First-principles data

formula & space group & system & method & remark & defect formation energy [eV] \\
\hline
Cr$_{5}$NaSe$_{8}$ & #12 & neutral Vac$_{Se}$ defect (site 1 of 4), 28-atom simulation cell, with respect to the elemental phases & PET-OMat-S (machine-learned potential) & - & 2.26 \\
Ge$_{4}$Hf$_{2}$Ni$_{4}$Ti & #71 & neutral Vac$_{Ge}$ defect (9-fold site), 33-atom simulation cell, with respect to the elemental phases & DFT (LDA) & doubtful: it includes the strain energy of another functional's geometry & 2.78 \\
LaFeAl11 & P-1 & neutral Al vacancy (next to 10 Al), 26-atom cell, from the pure elements & SCAN & doubtful: it includes the strain energy of another functional's geometry & 0.21 \\
In$_{12}$ScSr$_{3}$ & #123 & neutral Vac$_{Sr}$ defect (site 2 of 2), 32-atom simulation cell, with respect to the elemental phases & DFT-PBEsol & - & 2.09 \\
MoCr2 & P63/mmc & neutral C interstitial, 36-atom cell, Cr-rich & MACE-MPA-0 (machine-learned potential) & - & 0.36 \\
Sc4PAsSb2 & P2/m & neutral As interstitial, 32-atom cell, from the pure elements & DFT-HSE06 & doubtful: it includes the strain energy of another functional's geometry & 2.52 \\
Ba$_{3}$MnO$_{9}$Ti$_{2}$ & #164 & neutral Mn$_{Ti}$ defect, 45-atom simulation cell, with respect to the elemental phases & DFT-r2SCAN & doubtful: the cells may differ in a second way, such as a distortion that only some of them made, so their differences needn't come from the stated change & 4.53 \\
AlBGaN$_{3}$ & #4 & neutral Vac$_{Al}$ defect, 36-atom simulation cell, with respect to the elemental phases & MS1 & doubtful: it includes the strain energy of another functional's geometry & 7.30 \\
BiFeO$_{4}$ & #109 & neutral Bi$_{Fe}$ defect, 36-atom simulation cell, with respect to the elemental phases & r²SCAN+rVV10 & doubtful: it includes the strain energy of another functional's geometry & 1.09 \\
Al$_{4}$PtSi & #123 & neutral Vac$_{Si}$ defect, 24-atom simulation cell, with respect to the elemental phases & DFT-HSE06 & doubtful: it includes the strain energy of another functional's geometry & 0.95 \\
ordered ZnIn$_{0.5}$Al$_{1.5}$O$_{4}$ & #166 & neutral Zn$_{Al}$ defect, 28-atom simulation cell, with respect to the elemental phases & MS-B86bl & doubtful: it includes the strain energy of another functional's geometry & 6.08 \\
Au$_{2}$SbSr$_{2}$ & #12 & neutral Au$_{i}$ defect, 30-atom simulation cell, with respect to the elemental phases & DFT-r2SCAN & - & 0.57 \\
Al$_{5}$Ni$_{2}$RhRu$_{2}$ & #99 & neutral Vac$_{Ru}$ defect (14-fold site), 40-atom simulation cell, with respect to the elemental phases & r²SCAN-L & doubtful: it includes the strain energy of another functional's geometry & 1.37 \\
Ag$_{2}$Al$_{5}$ & #139 & neutral Vac$_{Al}$ defect (next to 8 Ag and 4 Al), 35-atom supercell, Ag-rich conditions & MS-B86bl & doubtful: it includes the strain energy of another functional's geometry & 0.13 \\
Pt2Al3 & P-3m1 & neutral Pt-on-Al antisite (11-fold site), 45-atom cell, Pt-rich & DFT-r2SCAN & - & 0.01 \\
O$_{6}$OsSr$_{2}$Ti & #225 & neutral Vac$_{Os}$ defect, 40-atom simulation cell, with respect to the elemental phases & DFT-HSE06 & doubtful: it includes the strain energy of another functional's geometry & 2.70 \\
HfSr$_{2}$Te$_{4}$ & #55 & neutral Vac$_{Te}$ defect (5-fold site), 28-atom simulation cell, with respect to the elemental phases & DFT-PBEsol & - & 2.98 \\
IrSb$_{2}$Zr$_{6}$ & #157 & neutral Zr$_{Sb}$ defect, 27-atom simulation cell, with respect to the elemental phases & DFT-PBEsol & - & 3.05 \\
As$_{3}$Be$_{4}$Na & #166 & neutral Vac$_{Be}$ defect (4-fold site), 32-atom simulation cell, with respect to the elemental phases & PET-MAD-S 1.6 (machine-learned potential) & - & 0.68 \\
SiGe & P1 & neutral Si-on-Ge antisite (site 4 of 7), 28-atom cell, Si-rich & DFT (LDA) & doubtful: it includes the strain energy of another functional's geometry & 0.05 \\
MgPd$_{9}$Ta$_{2}$ & #123 & neutral Ta$_{Pd}$ defect (site 3 of 4), 24-atom simulation cell, with respect to the elemental phases & r²SCAN+D3(BJ) & - & 1.18 \\
V2ZnN & R-3m & neutral V-on-Zn antisite, 28-atom cell, from the pure elements & DFT-HSE06 & doubtful: it includes the strain energy of another functional's geometry & -0.53 \\
AlBN$_{2}$ & #115 & neutral Vac$_{N}$ defect (next to 2 Al and 2 B), 32-atom simulation cell, with respect to the elemental phases & WC & doubtful: it includes the strain energy of another functional's geometry & 5.26 \\
germanium (Ge) & #136 & neutral Vac$_{Ge}$ defect (site 1 of 2), 48-atom simulation cell, with respect to the elemental phases & r²SCAN0 & doubtful: it includes the strain energy of another functional's geometry & 4.13 \\
BaGaZn & #194 & neutral Zn$_{Ga}$ defect, 24-atom simulation cell, with respect to the elemental phases & PET-OMAD-S (machine-learned potential) & - & 0.41 \\
MoNbTe$_{8}$V$_{2}$ & #25 & neutral Va$_{V}$ defect (site 2 of 2), 24-atom simulation cell, with respect to the elemental phases & MACE-MPA-0 (machine-learned potential) & doubtful: it includes the strain energy of another functional's geometry & 1.80 \\
MoTa$_{7}$ & #47 & neutral Vac$_{Ta}$ defect (site 4 of 5), 32-atom supercell, Mo-rich conditions & r²SCAN+D3(BJ)-ATM & - & 3.80 \\
CaLaCo4P4 & P4/mmm & neutral La-on-Co antisite, 40-atom cell, from the pure elements & DFT-PBEsol & - & 4.02 \\
AlN$_{2}$Ti$_{3}$ MAX phase & - & neutral Vac$_{N}$ defect, 48-atom simulation cell, with respect to the elemental phases & DFT-r2SCAN & - & 3.88 \\
FrGaP & Immm & neutral Fr vacancy, 30-atom cell, from the pure elements & DFT-r2SCAN & - & 1.67 \\
Os$_{2}$Yb & #194 & neutral Vac$_{Os}$ defect (6-fold site), 36-atom supercell, Yb-rich conditions & MS-PBEl & doubtful: it includes the strain energy of another functional's geometry & 2.72 \\
CuScY & #157 & neutral Vac$_{Sc}$ defect, 27-atom simulation cell, with respect to the elemental phases & DFT-HSE06 & doubtful: it includes the strain energy of another functional's geometry & 1.67 \\